r²SCAN predicts that the (110) surface of Fe6Co in I4/mmm (4.0 Å film) has a work function φ of 4.84 eV.